Relaxed structures from a DFT study of interstitial O near the interface of amorphous Al2O3 on amorphous SiO2

They can include metastable forms and reference structures, such as a clean host or a free molecule. Learned potentials proposed many of the starting structures, and made any amorphous part.

A periodic cell (Al52O149Si35, charge +1, net moment 1 μB), relaxed in r2SCAN:
236
Lattice="11 0 0 0 11 0 0 0 24.3453" pbc="T T T"
Al 2.372 8.425 0.022
Al 5.366 1.003 0.112
Al 2.497 2.903 0.111
O 2.876 6.354 0.176
Si 7.12 7.418 0.237
O 4.175 8.725 0.346
O 1.038 1.958 0.376
Si 8.896 5.155 0.402
O 4.074 2.154 0.483
Al 6 4.818 0.568
O 2.348 10.312 0.598
Al 0.838 0.225 0.773
Al 10.512 2.803 0.869
O 7.651 4.348 1.136
O 6.062 6.545 1.172
Al 9.851 7.768 1.194
O 8.088 8.309 1.239
O 9.479 1.511 1.263
O 9.534 6.048 1.639
Al 3.813 10.04 1.581
O 5.138 0.198 1.729
O 2.654 3.71 1.739
O 1.856 8.007 1.676
Al 2.385 6.33 1.904
Al 4.182 2.938 2.145
O 5.44 4.11 2.067
O 10.908 3.529 2.438
O 0.594 10.872 2.53
Al 8.509 1.252 2.629
O 10.509 8.523 2.581
Al 7.42 9.077 2.829
O 7.491 10.822 2.805
O 1.183 5.541 2.907
Al 5.433 6.766 2.904
Al 1.252 9.202 2.854
Al 7.131 4.097 2.979
Al 10.317 5.155 2.967
O 5.817 8.446 2.989
O 7.082 2.266 3.102
Al 1.54 3.692 3.147
Al 5.925 0.859 3.25
O 3.683 6.433 3.172
O 3.066 9.871 3.162
O 4.423 2.004 3.619
O 8.751 4.391 3.689
O 1.681 1.997 3.84
Al 0.309 0.921 3.927
O 6.369 5.607 3.929
O 9.548 1.292 4.084
O 8.396 8.37 4.102
O 10.175 6.245 4.332
Al 10.205 7.971 4.295
O 2.723 4.078 4.446
O 0.976 8.541 4.492
Al 3.873 10.269 4.659
O 5.551 10.83 4.681
Al 3.028 5.759 4.762
Al 3.158 2.344 4.959
Al 9.104 5.156 5.32
O 0.253 10.895 5.457
O 3.01 0.535 5.568
Al 9.419 2.204 5.601
O 10.952 3.012 5.573
O 3.568 8.789 5.601
Al 6.209 5.93 5.742
O 4.403 5.692 5.809
Al 7.869 8.188 5.804
Al 1.878 8.317 5.938
O 8.017 6.369 6.032
O 8.438 3.58 6.103
O 1.997 6.582 6.127
O 7.989 10.003 6.132
O 6.098 7.707 6.183
O 9.877 8.358 6.185
Al 6.508 10.995 6.214
Al 9.742 10.281 6.362
Al 1.628 0.159 6.552
O 6.662 1.629 6.59
O 3.559 2.938 6.674
O 10.309 5.417 6.676
Al 4.708 8.51 6.902
O 9.532 1.028 6.966
Al 0.035 3.904 7.027
O 6.111 4.58 7.005
Al 7.114 3.156 7.155
Al 4.342 4.538 7.246
O 1.681 9.517 7.298
O 5.598 9.979 7.266
Al 9.776 6.815 7.608
O 1.329 1.405 7.746
O 1.599 4.213 7.685
Al 1.866 5.932 7.847
Al 2.577 2.788 8.265
O 3.575 5.873 8.329
O 10.22 10.332 8.292
Al 10.624 1.399 8.402
O 10.168 3.124 8.395
O 8.642 8.052 8.447
O 0.428 6.879 8.451
O 3.931 8.783 8.519
O 8.689 5.645 8.724
O 7.358 3.263 8.959
O 4.256 3.596 8.972
Al 2.325 9.384 9.024
Al 5.632 9.606 9.01
O 10.926 9.403 9.092
Al 8.797 9.554 9.311
Al 8.974 4.017 9.351
Al 7.627 6.902 9.353
O 7.277 10.362 9.364
O 6.161 7.911 9.614
O 5.018 0.133 9.724
Al 5.832 3.637 9.838
O 1.922 2.697 9.943
O 2.4 10.839 10.013
Al 3.724 5.328 10.123
O 1.772 5.425 10.146
O 10.817 1.015 10.184
Al 0.672 6.832 10.236
O 1.898 8.152 10.303
O 5.645 5.298 10.35
Al 6.615 0.657 10.531
Al 1.607 1.228 10.868
O 8.26 1.226 10.913
O 9.777 4.136 10.889
O 9.472 9.886 10.868
O 5.896 2.406 11.117
O 4.003 6.829 11.149
O 7.763 6.755 11.098
O 10.295 7.262 11.137
Al 4.003 10.807 11.131
Si 9.625 0.462 11.223
Al 5.846 6.977 11.242
Al 1.526 3.947 11.27
Si 2.924 7.951 11.625
O 3.329 4.134 11.679
O 3.695 9.287 11.869
O 5.788 10.913 11.955
O 3.077 0.963 12.099
Si 9.038 7.075 12.115
O 0.932 2.36 12.202
O 7.587 3.973 12.215
Si 9.167 4.288 12.387
Si 6.425 2.969 12.614
O 0.888 4.962 12.568
O 10.165 0.638 12.724
O 1.974 7.373 12.773
O 6.023 7.766 12.798
O 9.243 5.76 13.022
O 8.583 8.266 13.1
Si 10.782 2.02 13.342
O 5.309 3.888 13.336
Si 3.7 4.029 13.286
O 9.724 3.205 13.416
Si 6.089 0.243 13.518
O 6.852 1.692 13.509
Si 1.613 5.979 13.565
Si 3.238 1.101 13.739
Si 7.101 8.415 13.803
O 3.116 2.691 14.012
O 3.046 5.308 14.034
O 6.913 10.021 14.118
O 4.654 0.495 14.211
O 2.122 0.213 14.476
O 0.637 6.395 14.753
O 0.155 1.752 14.872
O 7.086 7.724 15.257
Si 1.05 0.635 15.624
O 0.213 10.38 16.139
Si 10.96 6.522 16.201
O 9.78 5.435 16.433
O 10.324 7.997 16.424
O 1.819 1.307 16.845
Si 6.875 7.845 16.854
O 5.395 7.299 17.211
O 1.134 6.287 17.271
Si 10.673 9.338 17.256
O 7.088 9.423 17.301
O 8.158 1.185 17.612
O 7.792 6.729 17.58
O 1.719 3.751 17.666
Si 8.833 5.514 17.759
O 3.216 8.353 17.911
O 8.186 4.011 17.957
O 9.439 9.97 18.062
Si 7.96 10.588 18.085
Si 1.869 2.231 18.151
Si 1.868 5.249 18.246
O 3.422 5.708 18.254
Si 4.221 7.13 18.276
O 0.718 8.983 18.416
Si 8.006 2.519 18.598
O 3.301 2.008 18.873
O 9.759 6.049 18.982
Si 2.204 9.002 18.985
O 0.745 1.74 19.236
O 6.517 2.282 19.23
O 2.601 10.519 19.275
O 7.282 10.764 19.56
O 1.133 5.238 19.7
O 4.728 7.276 19.828
Si 3.327 0.785 19.939
O 9.049 2.434 19.863
O 4.829 0.388 20.233
Si 6.328 0.947 20.154
Si 10.688 5.736 20.271
O 2.334 8.103 20.328
Si 0.8 1.388 20.837
Si 3.668 7.519 21.039
O 9.761 4.702 21.088
O 2.39 1.23 21.213
Si 9.58 3.136 21.239
O 10.997 0.077 21.311
O 10.994 6.858 21.357
O 0.054 2.578 21.631
O 6.619 1.346 21.665
O 3.374 6.193 21.901
O 4.29 8.629 22.039
O 9.881 8.969 22.15
O 8.54 2.876 22.449
Si 0.001 7.875 22.593
Si 10.1 10.508 22.552
O 8.69 0.265 22.725
Si 7.712 1.536 22.819
O 1.503 8.387 22.904
O 2.479 4.074 23.232
Si 3.423 5.367 23.283
Si 5.044 9.154 23.331
O 5.121 10.726 23.357
O 6.457 8.369 23.502
O 4.951 4.906 23.595
O 7.993 6.227 23.87
O 10.498 7.325 24.034
O 10.798 10.494 23.997
O 6.893 1.74 24.196
O 10.013 4.165 24.243

A periodic cell (Al52O149Si35, charge +1, net moment 1 μB), relaxed in r2SCAN:
236
Lattice="11 0 0 0 11 0 0 0 24.3453" pbc="T T T"
Al 2.391 8.463 0.034
Al 5.357 0.998 0.105
Al 2.535 2.921 0.084
O 2.889 6.377 0.171
Si 7.149 7.467 0.249
O 1.083 1.969 0.337
Si 8.915 5.2 0.361
O 4.201 8.729 0.365
O 4.109 2.188 0.461
Al 6.018 4.869 0.538
O 2.392 10.332 0.585
Al 10.554 2.858 0.73
Al 0.882 0.237 0.766
O 9.441 1.593 0.933
O 7.673 4.372 1.1
O 6.087 6.58 1.167
Al 9.881 7.775 1.241
O 8.125 8.324 1.27
Al 3.829 10.038 1.606
O 5.123 0.224 1.729
O 2.691 3.749 1.705
O 9.504 6.047 1.653
O 1.89 8.05 1.701
Al 2.415 6.368 1.895
O 5.455 4.146 2.032
Al 4.208 2.963 2.124
Al 8.473 1.246 2.281
O 10.945 3.581 2.317
O 0.632 10.901 2.526
O 10.545 8.505 2.632
O 7.489 10.84 2.683
Al 7.116 4.12 2.924
Al 10.374 5.17 2.921
O 1.202 5.58 2.896
Al 5.467 6.79 2.905
Al 7.447 9.102 2.857
Al 1.257 9.235 2.896
O 7.11 2.284 3.002
O 5.844 8.468 2.995
Al 1.567 3.722 3.09
Al 5.952 0.876 3.225
O 3.715 6.45 3.156
O 3.091 9.896 3.186
O 9.631 1.462 3.592
O 4.445 2.048 3.611
O 8.789 4.204 3.74
O 1.694 2.05 3.788
Al 0.294 1.015 3.897
O 6.424 5.609 3.904
O 10.091 6.247 4.246
O 8.418 8.492 4.17
O 2.71 4.11 4.426
Al 10.204 7.999 4.383
O 0.948 8.695 4.578
Al 3.046 5.784 4.737
Al 3.87 10.333 4.693
O 5.575 10.921 4.697
Al 9.083 2.643 4.829
Al 3.146 2.366 4.932
O 10.731 2.952 5.422
Al 9.1 5.253 5.352
O 0.039 0.152 5.514
O 2.888 0.549 5.545
O 8.265 1.17 5.564
O 3.56 8.835 5.609
O 4.419 5.695 5.782
Al 6.212 5.965 5.764
Al 7.972 8.191 5.9
O 7.959 6.363 6.034
Al 1.877 8.354 5.989
O 8.356 3.724 6.089
O 1.997 6.6 6.061
Al 6.622 0.084 6.198
O 6.114 7.747 6.18
O 9.866 8.051 6.195
Al 9.429 10.978 6.346
O 7.998 9.923 6.377
Al 1.492 0.163 6.566
O 3.601 2.963 6.624
O 10.35 5.393 6.646
O 6.542 1.683 6.923
Al 10.931 3.795 6.904
Al 4.758 8.597 6.857
O 6.088 4.641 7.092
Al 7.161 3.273 7.243
Al 4.334 4.556 7.227
O 5.584 10.093 7.223
O 1.677 9.544 7.359
O 1.528 4.134 7.577
Al 9.863 6.846 7.582
O 1.427 1.447 7.743
Al 1.794 5.864 7.725
O 9.742 0.837 7.992
O 10.117 10.37 7.995
Al 2.62 2.794 8.207
O 3.471 5.781 8.32
O 10.169 3.187 8.409
O 0.491 6.893 8.425
O 8.808 8.083 8.522
O 4.021 8.753 8.496
O 8.765 5.684 8.736
Al 0.09 1.768 8.916
O 7.388 3.349 9.031
O 4.192 3.506 8.991
Al 2.463 9.4 9.016
Al 5.718 9.62 8.964
Al 8.897 9.687 9.175
O 7.326 10.405 9.302
Al 9.005 4.082 9.405
Al 7.773 6.988 9.404
O 6.244 7.91 9.619
O 5.069 0.076 9.76
Al 5.796 3.607 9.846
O 1.645 2.623 9.885
O 2.479 10.838 10.039
Al 3.639 5.293 10.147
O 1.708 5.382 10.21
Al 0.688 6.848 10.204
O 1.896 8.193 10.276
O 10.952 0.846 10.405
O 5.535 5.239 10.387
Al 6.69 0.61 10.546
O 9.529 9.775 10.777
O 9.887 4.058 10.929
O 8.326 1.126 11.025
Al 1.686 1.152 11.023
O 5.93 2.348 11.095
O 7.765 6.64 11.123
O 3.971 6.832 11.118
O 10.302 7.154 11.14
Al 5.842 6.933 11.206
Al 4.085 10.761 11.178
Si 9.653 0.273 11.314
Al 1.38 3.926 11.317
Si 2.9 7.947 11.621
O 3.226 4.024 11.659
O 3.666 9.271 11.935
O 5.825 10.881 11.983
O 3.155 0.942 12.146
Si 9.049 6.994 12.126
O 7.631 3.914 12.168
O 0.956 2.292 12.3
Si 9.207 4.21 12.418
Si 6.446 2.937 12.581
O 0.839 4.888 12.678
O 1.923 7.319 12.722
O 10.182 0.492 12.829
O 6.033 7.746 12.764
O 9.254 5.684 13.05
O 8.599 8.192 13.104
O 5.307 3.883 13.233
Si 3.69 3.987 13.25
Si 10.77 1.907 13.399
O 9.702 3.09 13.434
Si 6.131 0.216 13.542
O 6.846 1.689 13.53
Si 1.61 5.951 13.58
Si 3.294 1.075 13.798
Si 7.111 8.375 13.784
O 3.07 5.292 13.985
O 3.181 2.665 14.059
O 6.968 9.989 14.113
O 4.698 0.437 14.259
O 2.154 0.202 14.509
O 0.691 6.41 14.798
O 0.156 1.705 14.938
O 7.07 7.697 15.249
Si 1.086 0.608 15.669
Si 10.986 6.512 16.235
O 0.27 10.342 16.185
O 9.811 5.415 16.462
O 10.334 7.978 16.466
Si 6.882 7.823 16.848
O 1.865 1.292 16.877
O 5.401 7.287 17.217
O 1.15 6.28 17.315
Si 10.688 9.319 17.295
O 7.105 9.399 17.305
O 8.155 1.17 17.628
O 7.8 6.703 17.573
O 1.743 3.738 17.693
Si 8.851 5.501 17.779
O 3.215 8.341 17.921
O 8.212 3.994 17.99
O 9.449 9.966 18.079
Si 7.964 10.569 18.097
Si 1.898 2.221 18.18
Si 1.883 5.235 18.281
O 3.436 5.701 18.294
Si 4.231 7.126 18.286
O 0.72 8.973 18.47
Si 8.02 2.499 18.622
O 3.327 2.009 18.914
O 9.764 6.052 19.009
Si 2.217 9 19.003
O 0.77 1.723 19.26
O 6.537 2.269 19.272
O 2.632 10.516 19.282
O 7.287 10.742 19.574
O 1.135 5.211 19.728
O 4.75 7.293 19.833
O 9.067 2.39 19.885
Si 3.351 0.775 19.968
Si 6.352 0.93 20.191
O 4.849 0.381 20.277
Si 10.69 5.711 20.295
O 2.352 8.111 20.35
Si 0.821 1.368 20.86
Si 3.69 7.523 21.043
O 9.748 4.669 21.086
O 2.408 1.209 21.242
O 0.02 0.055 21.334
Si 9.592 3.103 21.256
O 0.009 6.802 21.411
O 6.655 1.318 21.705
O 0.074 2.561 21.652
O 3.378 6.192 21.883
O 4.319 8.608 22.062
O 9.911 8.934 22.173
O 8.573 2.83 22.483
Si 0.025 7.841 22.627
Si 10.131 10.472 22.574
O 8.706 0.201 22.735
Si 7.755 1.487 22.86
O 1.521 8.373 22.921
O 2.486 4.097 23.216
Si 3.428 5.391 23.275
Si 5.055 9.17 23.346
O 5.081 10.742 23.341
O 6.495 8.442 23.532
O 4.961 4.936 23.577
O 7.998 6.275 23.855
O 10.835 10.464 24.02
O 10.527 7.312 24.082
O 6.924 1.668 24.242
O 10.051 4.261 24.161

A periodic cell (Al52O149Si35, charge +2), relaxed in r2SCAN:
236
Lattice="11 0 0 0 11 0 0 0 24.3453" pbc="T T T"
Al 2.379 8.384 0.022
Al 5.298 1.033 0.125
Al 2.457 2.954 0.138
O 2.861 6.352 0.185
Si 7.06 7.412 0.182
O 4.179 8.704 0.317
O 1.018 1.975 0.376
Si 8.864 5.169 0.396
O 4.022 2.198 0.517
Al 5.98 4.814 0.566
O 2.369 10.277 0.594
Al 0.89 0.226 0.741
Al 10.489 2.832 0.835
O 6.025 6.549 1.148
Al 9.784 7.795 1.114
O 9.382 1.582 1.161
O 7.632 4.363 1.154
O 8.025 8.337 1.159
O 9.507 6.081 1.621
Al 3.847 9.985 1.601
O 5.096 0.225 1.728
O 1.835 7.981 1.669
O 2.592 3.781 1.769
Al 2.356 6.301 1.924
O 5.411 4.137 2.075
Al 4.124 3 2.175
O 10.867 3.586 2.392
O 10.461 8.612 2.446
O 0.608 10.899 2.489
Al 8.46 1.291 2.555
Al 7.322 9.138 2.718
Al 1.263 9.219 2.812
O 7.437 10.874 2.753
Al 5.386 6.802 2.88
O 5.708 8.511 2.854
Al 7.093 4.139 2.995
Al 10.284 5.208 2.981
O 1.124 5.572 2.96
O 7.064 2.306 3.134
Al 1.468 3.726 3.213
O 3.652 6.438 3.187
O 3.034 9.877 3.151
Al 5.867 0.898 3.256
O 4.387 2.049 3.626
O 8.738 4.441 3.705
Al 0.318 0.894 3.908
O 9.585 1.38 3.937
O 1.636 2.035 3.869
O 6.342 5.657 3.921
O 8.281 8.422 3.991
Al 10.116 8.094 4.115
O 10.089 6.367 4.314
O 0.896 8.572 4.417
O 2.713 4.107 4.46
Al 3.768 10.272 4.685
O 5.459 10.853 4.664
Al 3.005 5.797 4.806
Al 3.139 2.365 4.981
Al 9.378 2.493 5.303
O 10.892 3.37 5.357
Al 9.075 5.301 5.37
O 0.245 10.979 5.467
O 2.964 0.579 5.586
O 3.368 8.825 5.632
Al 7.713 8.302 5.694
O 4.383 5.692 5.849
Al 6.18 5.982 5.755
O 9.761 8.73 5.874
O 8.346 3.726 6.03
O 7.959 6.519 6.011
O 5.972 7.789 6.043
Al 1.566 8.329 6.021
O 1.983 6.592 6.148
O 7.873 10.119 6.051
Al 6.384 0.082 6.212
Al 9.595 10.634 6.342
Al 1.598 0.175 6.612
O 6.511 1.72 6.613
O 9.455 1.384 6.671
O 3.535 2.97 6.692
O 10.249 5.43 6.746
O 10.745 8.04 6.684
Al 4.594 8.553 6.846
Al 0.002 3.895 7.017
O 6.128 4.647 7.04
Al 7.128 3.205 7.165
O 5.508 10.009 7.243
Al 4.373 4.531 7.298
O 1.701 9.591 7.429
O 1.259 1.495 7.707
O 1.565 4.218 7.703
Al 1.903 5.924 7.833
Al 9.923 6.778 7.826
O 10.022 10.567 8.09
Al 10.516 1.336 8.344
Al 2.54 2.794 8.283
O 10.146 3.114 8.387
O 3.575 5.835 8.389
O 8.795 8.083 8.47
O 3.986 8.694 8.537
O 0.542 6.783 8.615
O 8.76 5.67 8.823
O 7.386 3.292 8.963
O 4.296 3.573 8.979
Al 5.677 9.566 8.981
Al 2.433 9.37 9.055
Al 8.926 9.7 9.15
O 7.301 10.339 9.284
Al 9.006 4.008 9.396
Al 7.761 6.999 9.409
O 6.228 7.885 9.617
O 5.052 0.066 9.742
Al 5.863 3.613 9.863
O 1.978 2.682 9.976
O 2.451 10.819 10.037
O 10.869 1 10.163
Al 3.764 5.302 10.209
O 1.861 5.382 10.3
O 5.652 5.255 10.428
Al 0.779 6.799 10.377
O 1.948 8.175 10.357
Al 6.672 0.596 10.512
O 8.316 1.182 10.85
O 9.535 9.832 10.761
Al 1.611 1.195 10.852
O 9.833 4.12 10.922
O 5.94 2.367 11.127
O 7.819 6.754 11.145
Si 9.673 0.377 11.166
O 4.057 6.846 11.177
Al 5.903 6.947 11.246
O 10.373 7.222 11.229
Al 4.056 10.8 11.169
Al 1.594 3.872 11.34
Si 2.983 7.962 11.672
O 3.392 4.082 11.751
O 3.73 9.3 11.958
O 5.853 10.881 11.963
O 3.122 0.962 12.118
O 0.961 2.318 12.224
O 7.621 3.951 12.209
Si 9.092 7.055 12.173
Si 9.199 4.255 12.408
Si 6.474 2.929 12.62
O 0.944 4.928 12.625
O 10.178 0.579 12.686
O 2.021 7.328 12.789
O 6.077 7.761 12.798
O 9.275 5.72 13.065
O 8.638 8.237 13.168
Si 10.781 1.95 13.325
O 9.748 3.159 13.426
O 5.371 3.828 13.393
Si 3.765 3.984 13.351
Si 6.148 0.224 13.523
O 6.931 1.659 13.51
Si 1.686 5.954 13.617
Si 3.285 1.076 13.755
Si 7.143 8.405 13.822
O 3.149 2.66 14.072
O 3.11 5.277 14.089
O 6.958 10.003 14.148
O 4.714 0.487 14.215
O 2.182 0.173 14.496
O 0.688 6.375 14.786
O 0.16 1.676 14.854
O 7.077 7.698 15.27
Si 1.078 0.59 15.61
O 0.249 10.327 16.128
Si 10.961 6.499 16.209
O 9.774 5.412 16.419
O 10.307 7.968 16.426
O 1.809 1.281 16.847
Si 6.863 7.826 16.858
O 5.386 7.281 17.224
Si 10.668 9.316 17.241
O 1.109 6.277 17.312
O 7.074 9.4 17.317
O 8.138 1.171 17.611
O 7.782 6.71 17.587
O 1.717 3.738 17.657
Si 8.816 5.484 17.733
O 8.154 3.991 17.925
O 3.192 8.324 17.904
O 9.431 9.966 18.032
Si 1.861 2.217 18.136
Si 7.948 10.572 18.081
Si 1.862 5.226 18.257
O 3.414 5.69 18.27
Si 4.208 7.112 18.284
O 0.691 8.963 18.425
Si 7.986 2.51 18.582
O 3.285 1.992 18.878
O 9.738 5.99 18.973
Si 2.182 8.983 18.975
O 0.726 1.746 19.225
O 6.501 2.265 19.227
O 2.591 10.498 19.263
O 7.278 10.752 19.562
O 1.126 5.203 19.715
O 4.714 7.283 19.833
Si 3.309 0.764 19.934
O 9.029 2.459 19.853
Si 6.312 0.927 20.147
O 4.813 0.371 20.238
Si 10.682 5.723 20.256
O 2.306 8.085 20.32
Si 0.781 1.395 20.818
Si 3.651 7.534 21.037
O 9.761 4.711 21.114
O 2.36 1.198 21.206
Si 9.561 3.142 21.235
O 10.924 0.111 21.289
O 10.966 6.894 21.295
O 0.038 2.582 21.627
O 6.609 1.352 21.653
O 3.372 6.219 21.917
O 4.233 8.689 22.009
O 9.872 8.996 22.134
O 8.518 2.868 22.439
Si 10.983 7.877 22.553
Si 10.069 10.538 22.553
O 8.644 0.26 22.767
Si 7.673 1.543 22.835
O 1.475 8.372 22.913
O 2.443 4.094 23.23
Si 3.409 5.372 23.286
Si 5.018 9.172 23.3
O 6.413 8.344 23.42
O 5.119 10.743 23.363
O 4.929 4.888 23.593
O 7.945 6.213 23.849
O 10.426 7.31 23.962
O 10.805 10.53 23.976
O 6.824 1.784 24.185
O 9.978 4.192 24.205

A periodic cell (Al52O149Si35, charge +2), relaxed in r2SCAN:
236
Lattice="11 0 0 0 11 0 0 0 24.3453" pbc="T T T"
Al 2.388 8.4 0.027
Al 5.353 1 0.119
Al 2.486 2.903 0.11
O 2.863 6.356 0.173
Si 7.103 7.415 0.239
O 1.028 1.95 0.366
Si 8.869 5.145 0.398
O 4.185 8.716 0.351
O 4.061 2.152 0.483
Al 5.976 4.819 0.567
O 2.359 10.296 0.587
Al 0.858 0.212 0.759
Al 10.501 2.794 0.846
O 7.628 4.343 1.135
O 9.454 1.514 1.248
O 6.042 6.543 1.172
Al 9.827 7.765 1.208
O 8.069 8.303 1.246
O 9.525 6.038 1.625
Al 3.817 10.027 1.59
O 5.132 0.197 1.732
O 2.629 3.703 1.743
O 1.846 7.994 1.675
Al 2.372 6.316 1.907
Al 4.161 2.934 2.148
O 5.416 4.108 2.064
O 10.882 3.523 2.421
O 0.59 10.855 2.507
Al 8.496 1.25 2.629
O 10.498 8.513 2.588
Al 7.404 9.075 2.842
O 7.483 10.82 2.807
O 1.148 5.523 2.888
Al 5.414 6.767 2.909
Al 1.248 9.186 2.856
Al 7.098 4.096 2.978
Al 10.304 5.151 2.955
O 5.797 8.447 2.988
O 7.074 2.27 3.103
Al 1.516 3.675 3.159
O 3.664 6.419 3.177
O 3.058 9.861 3.163
Al 5.915 0.859 3.261
O 4.413 2.001 3.617
O 8.732 4.413 3.68
O 1.657 1.986 3.843
Al 0.3 0.888 3.912
O 6.354 5.599 3.926
O 9.555 1.312 4.059
O 8.383 8.356 4.106
O 10.161 6.237 4.328
Al 10.195 7.978 4.312
O 2.708 4.07 4.442
O 0.974 8.523 4.489
Al 3.874 10.254 4.663
O 5.55 10.825 4.687
Al 3.033 5.744 4.78
Al 3.152 2.332 4.961
Al 9.105 5.143 5.345
O 0.237 10.893 5.443
O 10.931 3.084 5.538
O 3.003 0.529 5.553
Al 9.432 2.204 5.591
O 3.589 8.767 5.59
O 4.409 5.666 5.814
Al 6.211 5.923 5.756
Al 7.864 8.18 5.818
Al 1.896 8.313 5.929
O 8.005 6.357 6.013
O 8.434 3.571 6.089
O 2.006 6.574 6.126
O 7.994 9.996 6.13
O 6.093 7.695 6.209
O 9.873 8.341 6.189
Al 6.512 10.985 6.224
Al 9.744 10.278 6.404
Al 1.618 0.159 6.538
O 6.653 1.622 6.593
O 3.557 2.927 6.669
O 10.311 5.428 6.685
O 9.531 1.048 6.95
Al 4.696 8.504 6.93
Al 0.037 3.906 7.04
O 6.12 4.565 7.004
Al 7.122 3.143 7.163
O 1.698 9.524 7.25
Al 4.356 4.513 7.256
O 5.608 9.964 7.283
Al 9.816 6.839 7.633
O 1.32 1.414 7.729
O 1.609 4.21 7.683
Al 1.887 5.928 7.851
Al 2.575 2.773 8.264
O 3.595 5.862 8.333
O 10.269 10.37 8.266
Al 10.617 1.371 8.417
O 10.172 3.115 8.399
O 0.46 6.862 8.463
O 8.694 8.062 8.477
O 3.887 8.792 8.524
O 8.704 5.647 8.727
O 7.365 3.265 8.961
O 4.264 3.58 8.966
Al 2.214 9.389 9.022
Al 5.691 9.595 9.022
O 10.987 9.402 9.094
Al 7.654 6.92 9.348
Al 8.981 4.016 9.359
Al 8.964 9.541 9.383
O 7.361 10.302 9.398
O 6.149 7.882 9.587
O 5.079 0.129 9.711
Al 5.838 3.621 9.846
O 1.923 2.696 9.942
O 2.418 10.856 9.994
Al 3.74 5.324 10.138
O 1.79 5.421 10.14
O 10.826 1.012 10.216
Al 0.678 6.831 10.251
O 1.892 8.152 10.337
O 5.644 5.281 10.368
Al 6.667 0.632 10.535
Al 1.609 1.227 10.872
O 8.281 1.282 10.901
O 9.786 4.147 10.898
O 9.415 9.92 11.005
O 5.907 2.403 11.13
O 7.764 6.776 11.096
O 10.291 7.29 11.13
Al 4.018 10.819 11.091
O 4.007 6.829 11.154
Al 5.851 6.965 11.238
Si 9.622 0.491 11.269
Al 1.539 3.943 11.263
Si 2.948 7.97 11.631
O 3.335 4.131 11.683
O 3.734 9.301 11.846
O 5.816 10.912 11.953
O 3.086 0.961 12.084
Si 9.038 7.1 12.115
O 0.952 2.396 12.217
O 7.602 3.972 12.24
Si 9.175 4.309 12.395
O 0.908 5.05 12.508
Si 6.435 2.965 12.621
O 10.155 0.707 12.767
O 2.031 7.417 12.823
O 6.024 7.762 12.795
O 9.253 5.785 13.016
O 8.58 8.269 13.122
O 5.319 3.889 13.342
Si 3.712 4.018 13.288
Si 10.806 2.071 13.368
Si 6.096 0.241 13.516
O 6.86 1.69 13.523
O 9.776 3.28 13.452
Si 1.645 6.011 13.566
Si 3.246 1.091 13.724
Si 7.093 8.418 13.804
O 3.127 2.68 14.01
O 3.045 5.29 14.04
O 6.905 10.017 14.135
O 4.656 0.483 14.203
O 2.119 0.21 14.456
O 0.641 6.381 14.748
O 0.193 1.798 14.896
O 7.069 7.716 15.258
Si 1.069 0.646 15.615
O 0.211 10.401 16.13
Si 10.962 6.525 16.191
O 9.775 5.444 16.431
O 10.332 8.004 16.41
O 1.857 1.287 16.845
Si 6.866 7.849 16.849
O 5.392 7.3 17.224
Si 10.674 9.351 17.235
O 1.126 6.288 17.273
O 7.079 9.425 17.3
O 8.146 1.189 17.601
O 7.788 6.739 17.584
O 1.718 3.746 17.654
Si 8.825 5.519 17.75
O 8.174 4.018 17.948
O 3.2 8.334 17.908
O 9.432 9.972 18.042
Si 1.883 2.228 18.136
Si 7.955 10.591 18.073
Si 1.865 5.242 18.235
O 3.419 5.699 18.254
Si 4.214 7.12 18.282
O 0.71 8.998 18.409
Si 7.997 2.524 18.579
O 3.305 2.018 18.884
O 9.743 6.043 18.988
Si 2.196 9.004 18.977
O 0.747 1.742 19.218
O 6.513 2.283 19.225
O 2.612 10.518 19.256
O 7.287 10.768 19.554
O 1.13 5.235 19.693
O 9.044 2.442 19.846
O 4.712 7.278 19.835
Si 3.327 0.782 19.933
Si 6.324 0.943 20.142
O 4.828 0.381 20.235
Si 10.69 5.734 20.263
O 2.318 8.116 20.331
Si 0.799 1.389 20.813
Si 3.651 7.523 21.043
O 9.765 4.699 21.085
O 2.378 1.209 21.207
Si 9.575 3.132 21.223
O 10.961 0.093 21.283
O 10.989 6.849 21.362
O 0.05 2.574 21.619
O 6.613 1.361 21.652
O 3.346 6.196 21.899
O 4.269 8.629 22.05
O 9.891 8.976 22.124
O 8.537 2.862 22.433
Si 10.087 10.52 22.534
Si 10.997 7.873 22.59
O 8.666 0.251 22.719
Si 7.697 1.532 22.817
O 1.494 8.384 22.915
O 2.457 4.075 23.233
Si 3.407 5.365 23.278
Si 5.044 9.153 23.332
O 5.13 10.725 23.354
O 6.455 8.364 23.493
O 4.933 4.904 23.588
O 7.975 6.223 23.869
O 10.462 7.358 24.027
O 10.796 10.515 23.972
O 6.88 1.743 24.189
O 9.983 4.155 24.226
